DD-RSH-CAM with spin-orbit coupling predicts that InBF4 (space group Pnma) has a theoretical DD-RSH-CAM minimum direct gap minus fundamental gap of 0.02 eV.
DD-RSH-CAM with spin-orbit coupling gives Li2LaInSe4 (space group I-42m) a theoretical DD-RSH-CAM minimum direct gap minus fundamental gap of 0.46 eV.